gaseous Mo(MeCp)⁺, triplet, cation of: (methylcyclopentadienyl)molybdenum by ωB97X-D3(BJ) => shortest Mo–C bond length (central atom to ligand) 2.138 Å, max. central atom-ligand distance d(Mo-C) 2.276 Å
Si (Fd-3m), recoiling Si atom, bonded to 4 Si, 144-atom cell at 0 K, kicked along [-1 -0.52 -0.09], 43° from pointing at a bonded neighbour, on a line that passes 1.2 Å from the Si atom 3.7 Å ahead, one trajectory after a recoil of 35.7 eV by HSE06 on r²SCAN geometries (remark: not checked against measurements) => maximum potential energy along the trajectory relative to the perfect crystal 26.33 eV
SiH2I2 adsorbed on Co/Si-terminated CoSi2(110) by r²SCAN+rVV10//rev-vdW-DF2 (remark: the same calculation in rev-vdW-DF2 missed its lab check on binding energies) => harmonic Gibbs free energy of adsorption at 10 Pa and 200 °C 0.25 eV, harmonic Gibbs free energy of adsorption at 10 Pa and 300 °C 0.51 eV, harmonic Gibbs free energy of adsorption at 10 Pa and 400 °C 0.77 eV
the gas-phase dissociative ionization e⁻ + CH2FCF3 → CH2FCF2⁺ + F + 2 e⁻, parent molecule: 1,1,1,2-tetrafluoroethane by B2GP-PLYP-D3(BJ)//ωB97X-D3(BJ) (remark: this method's mean absolute error is over its lab check's limit) => thermochemical reaction threshold ΔE(0 K) 13.59 eV
WC (P-6m2), free-standing 1.19 nm diameter [10-10] nanowire, 54 atoms per repeat, as W27C27 by r2SCAN (remark: magnetic here, unlike the bulk, perhaps spuriously) => highest atom-resolved magnetic moment 0.25 μ_B, algebraically smallest magnetic moment on any atom (largest moment defined as positive) -0.02 μ_B, sum of local magnetic moments per 54-atom cell 1.10 μ_B
gaseous ZrBr2, name: zirconium dibromide by PBE0-D3(BJ)//ωB97X-D3(BJ) (remark: the singlet is spin-contaminated, so the true gap is probably about twice this) => relative electronic energy of the singlet (triplet = 0) 0.17 eV
a-InGaZnO (In:Ga:Zn = 1:1:2), O atom (bonded to 2 In and 1 Zn; 3.00 Å from the defect) at an O vacancy (charge 0; the missing O was bonded to 1 In and 2 Zn; nearest metals In at 1.8 Å, Zn at 1.8 Å, Zn at 2.2 Å, Zn at 2.8 Å and In at 3.4 Å) by HSE06 on r²SCAN geometries (remark: such values missed their lab check; a learned potential made the glass) => ¹⁷O quadrupole coupling constant (C_Q) 5.91 MHz
α-cristobalite SiO2(101) with 4.9 F per nm², etch step (*O)2SiF2 + CF4(g) → (*O)SiF3 + *OCF3 (CF4 breaking the Si-O back bond; once the site has reacted with 1 HF), 1.63 nm² cell by rev-vdW-DF2//r²SCAN+rVV10 (remark: not checked against measurements) => reactant adsorption energy (negative if bound) -0.17 eV, ΔE (separated reactants → product) 0.60 eV, E(product) − E(separated reactants) at the best site found 0.06 eV
gas-phase ion-pair formation e⁻ + RhCp(CO)(PMe3) → RhCp(PMe3)⁻ + CO⁺ + e⁻ by B2GP-PLYP-D3(BJ)//ωB97X-D3(BJ) (remark: not checked against measurements) => thermochemical reaction threshold ΔE(0 K) 16.03 eV
α-Al2O3 (R-3c), F on O's site next to F on O's site, charge 0, atom: Al with 4 O at 1.86 to 2.06 Å and 1 F at 2.41 Å, 2.4 Å from the defect by r²SCAN ΔSCF (remark: such values missed their lab check, which had only other elements) => EB(Al 2p) − EB(Al 2p, perfect crystal) -1.66 eV, initial-state term of ΔEB(Al 2p) (defective minus perfect crystal) -0.93 eV, final-state contribution to the Al 2p core-level shift relative to the perfect crystal -0.73 eV
ligand-exchange pathway from AlF3 + Zn(C2H5)2 to Al(C2H5)F2 + Zn(C2H5)F in the gas phase by transition-state theory with Eckart tunneling on CCSD(T)//ωB97X-D3(BJ) (remark: not checked against measurements; in ωB97M-V at 300 °C it's limited by the products' separation, so only an upper bound; part of the path wasn't followed, so the barrier may be higher; overstated, as the saddle lies below the reactants; the pair may be trapped as a complex; its basis overbinds saddles with such heavy atoms, so the barrier is probably too low) => base-10 logarithm of the limiting high-pressure rate constant k∞ in cm³ molecule⁻¹ s⁻¹ at 100 °C -18.1, base-10 logarithm of the limiting high-pressure rate constant k∞ in cm³ molecule⁻¹ s⁻¹ at 200 °C -16.1, base-10 logarithm of the limiting high-pressure rate constant k∞ in cm³ molecule⁻¹ s⁻¹ at 300 °C -14.8, base-10 logarithm of the limiting high-pressure rate constant k∞ in cm³ molecule⁻¹ s⁻¹ at 400 °C -13.8
N-terminated ε-TaN(10-11) covered with atomic fluorine, surface cell area 1.12 nm² by rev-vdW-DF2 (remark: the surface itself rearranges; may be far too high, as forms that rebuild the surface were set aside) => electron work function at a surface coverage of 17.9 nm⁻² 5.97 eV, average QTAIM (Bader) charge per adsorbate at 17.9 nm⁻² -0.68 e